First-principles data

Formula	Symmetry	System	Method	Density of states within about 0.2 eV of the Fermi level [states/eV per atom]
rhombohedral SnZnIrSr	R3m	(11-20) slab, d_slab = 8.8 Å	GGA-PBEsol	0.444